| Formula | Symmetry | System | Functional | Remark | ρab (phonon-limited, 300 K) [μΩ cm] | Phonon-limited resistivity along the c axis at 300 K [μΩ cm] | λep | Electron mean free path λ (300 K) [nm] |
|---|---|---|---|---|---|---|---|---|
| Mo2RuAl3 | P63/mmc | on the lattice of Nb2RuAl3 | GGA-PBEsol | - | 89.30 | 67.35 | 0.755 | 2.204 |
| Au₄CuSi | P4/mmm, tetragonal | - | GGA-PBEsol | doubtful: the k-mesh, or the interpolation on it, may be too coarse | 10.92 | 15.09 | 0.575 | 8.104 |
| Ta₄C₂PS | P6̄m2, hexagonal | on the lattice of V4C2PS | GGA-PBEsol | - | 14.26 | 14.31 | 0.605 | 6.911 |
| MgWPd₆ | P4/mmm, tetragonal | - | GGA-PBEsol | doubtful | 32.27 | 60.18 | 0.131 | 12.17 |
| BaPd₂P₄ | I4/mmm, tetragonal | - | GGA-PBEsol | - | 33.84 | 66.43 | 0.347 | 7.581 |
| LaIrGe2Si | I4mm | - | r²SCAN | - | 26.46 | 19.43 | 0.387 | 8.767 |
| SrPdCuZn | R3m, rhombohedral | - | r²SCAN | - | 8.987 | 45.74 | 0.342 | 11.69 |
| SrAg₂Si₂ | I4/mmm, tetragonal | on the lattice of SrAg2Zn2 | GGA-PBEsol | - | 17.39 | 9.824 | 0.357 | 10.79 |
| MoCu₄ | I4/m, tetragonal | on the lattice of MoNi4 | GGA-PBEsol | - | 47.08 | 35.33 | 0.427 | 2.791 |
| Hf₄AgZn | P4/mmm, tetragonal | - | r²SCAN | - | 34.32 | 63.32 | 0.340 | 5.845 |
| La₂AgGa₃ | P3m1, trigonal | - | GGA-PBEsol | doubtful | 63.45 | 201.4 | 0.202 | 9.535 |
| NbRh₂Cu | P4/mmm, tetragonal | on the lattice of ZrRh2Cu | r²SCAN | - | 14.73 | 17.27 | 0.203 | 16.84 |
| BaRuRhP₂ | I4̄m2, tetragonal | - | r²SCAN | - | 20.21 | 73.21 | 0.290 | 9.635 |
| NiIr₅ | P6̄m2, hexagonal | - | r²SCAN | - | 13.45 | 16.50 | 0.517 | 4.242 |
| ZrV | P4/nmm | - | r²SCAN | - | 35.92 | 89.86 | 0.654 | 2.693 |
| Nb₂TiMo₂ | I4/mmm, tetragonal | - | r²SCAN | - | 29.55 | 62.31 | 1.290 | 2.215 |
| MoAgPt | I4mm | - | r²SCAN | - | 21.85 | 24.22 | 0.690 | 6.443 |
| BaRhSi₃ | I4mm, tetragonal | - | r²SCAN | - | 28.16 | 28.12 | 0.432 | 7.688 |
| BaIr₂Si₂ | I4/mmm, tetragonal | - | GGA-PBEsol | - | 27.81 | 11.16 | 0.189 | 14.45 |
| BaMgPt₂Zn | I4̄m2, tetragonal | - | r²SCAN | - | 18.50 | 17.27 | 0.234 | 12.70 |
| Hf₃MoRu₂ | P4/mmm, tetragonal | - | r²SCAN | - | 12.23 | 17.76 | 0.409 | 9.536 |
| Zr₃C₂ | R3̄m, rhombohedral | on the lattice of Ta3C2 | GGA-PBEsol | - | 18.29 | 16.51 | 0.248 | 10.39 |
| CaCuAl | P4/nmm, tetragonal | on the lattice of CaPtAl | GGA-PBEsol | - | 8.478 | 38.82 | 0.328 | 10.61 |
| Ni₃InSn₂ | P6/mmm, hexagonal | - | r²SCAN | - | 18.88 | 3.924 | 0.149 | 19.61 |